First-principles data

We ran DFT-PBE on Rb2TlCrSe3 (Ama2) and found that its net magnetization is 0.00 Bohr magnetons per atom.

We ran DFT (LDA) on spinel CuTi2S4 (Fd-3m) and found that its net magnetization is 0.00 Bohr magnetons per atom.